DFT results

Calculations on Zr6AlTe2 [P-62m, no. 189] with r2SCAN yield a ρ × λ (worst axis) of 36.4 ×10⁻¹⁶ Ω m². Calculations on SrCaHfTiO6 [F-43m] with r2SCAN yield a calculated VBM–CBM gap of 3.0 eV. Calculations on BaGd2Si2S8 [Cc, no. 9] with r2SCAN yield a barium 5p occupation number per atom of 6.0, a normalized first moment of the occupied Ba 5p projected density of states about the VBM of -11.84 eV, a gadolinium 5d occupation number per atom of 1.7, a gadolinium 4f occupation number per atom of 7.1, a normalized first moment of the occupied Gd 4f projected density of states about the VBM of -4.57 eV and a silicon 3p occupation number per atom of 2.2. Calculations on Sc6SnP2Se3 [C2/m, no. 12] with r2SCAN yield a principal EFG component Vzz at the Sn site of 6.70 ×10²¹ V/m², an EFG asymmetry (Sn) of 0.41, a principal EFG component Vzz at the P site of -0.30 ×10²¹ V/m² and an EFG asymmetry (P) of 0.89. With r2SCAN+U+rVV10 shifted to the HSE06 gap, we obtain for NiV2F12 [P-1, no. 2] a refractive index n (λ → ∞) of 1.82, an ε∞ of 3.32, a n at 589 nm of 1.89, a long-wavelength Δn of 0.042, a birefringence Δn at 589 nm of 0.049 and an Abbe number Vd of 14. With r2SCAN+rVV10, we obtain for Ga2SnCl8 [C2/m, no. 12] an avg. Bader charge (Ga) of 1.65 e, an avg. Bader charge (Sn) of 1.39 e and an avg. Bader charge (Cl) of -0.59 e. With r2SCAN, we obtain for Y2PdGa6 [Fm-3m, no. 225] an ε2^inter(3 eV) of 20 and an ε2^inter(5 eV) of 9.6. With r2SCAN, we obtain for Ba3Ir4Sn4 [I-43m] a volume-specific absorption cross-section σ_abs/V of a small sphere in H₂O (400–700 nm) of 14 μm²/μm³ and a volume-specific absorption cross-section σ_abs/V of a small sphere in H₂O (700–1350 nm) of 5.9 μm²/μm³. With r2SCAN, we obtain for La8CoRhIr2 [P2/m, no. 10] a ρ × λ (worst axis) of 32.0 ×10⁻¹⁶ Ω m². With r2SCAN, we obtain for TiCuZn [P4/nmm, no. 129] a magnitude of e²qQ/h at the Cu site of 9.27 MHz, a highest Cu NQR frequency of 4.63 MHz, a principal EFG component Vzz at the Zn site of -1.32 ×10²¹ V/m², an EFG asymmetry (Zn) of 0.00, a magnitude of e²qQ/h at the Zn site of 3.89 MHz and a highest Zn NQR frequency of 1.17 MHz. With r2SCAN, we obtain for La5Zn2Ga5 [C2/m, no. 12] an ε2^inter(0.5 eV) of 73, an ε2^inter(0.75 eV) of 57, an ε2^inter(1 eV) of 34, an ε2^inter(1.25 eV) of 24, an ε2^inter(1.5 eV) of 23 and an ε2^inter(2 eV) of 19. With r2SCAN, we obtain for TiNi4Zn5 [P4/mmm] a Ti 3d contribution to N(EF) in states per eV per Ti atom of 1.11, a Ni 3d contribution to N(EF) in states per eV per Ni atom of 0.48 and a Zn 3d contribution to N(EF) in states per eV per Zn atom of 0.013.